interstitial B at the Σ5 (210)[001] symmetric tilt grain boundary in L12 Al3Sc, 0.89 solute atoms per nm² by PBEsol (remark: not checked against measurements) -> segregation energy relative to the equivalent site in bulk Al$_{3}$Sc (negative if bound), most stable site -0.97 eV